Task: estimate the DFT-r2SCAN result for GaMn2Zn (#139).
Answer: magnitude of the spin polarisation P at the Fermi energy 20 %

Task: estimate the r²SCAN+rVV10 result for CrVTe4 (P2/m).
Answer: magnitude of the spin polarisation P at the Fermi energy 71 %

Q: What does r²SCAN+rVV10 give for AlMoS5Zr (#160) (remark: the magnetic order is undecided)?
A: The magnitude of the spin polarisation P at the Fermi energy is 43 %.

Q: What does DFT-r2SCAN give for CoLi2N (#164)?
A: The magnitude of the spin polarisation P at the Fermi energy is 0.00 %.

Task: estimate the DFT-r2SCAN result for AgAuO2Pt (#10) (remark: the magnetic order is undecided).
Answer: magnitude of the spin polarisation P at the Fermi energy 26 %

Task: estimate the DFT-r2SCAN result for FeIr3 (I4/mmm).
Answer: magnitude of the spin polarisation P at the Fermi energy 1 %

Task: estimate the DFT-r2SCAN result for Au2IrO5Pt2 (#6) (remark: the magnetic order is undecided).
Answer: magnitude of the spin polarisation P at the Fermi energy 1 %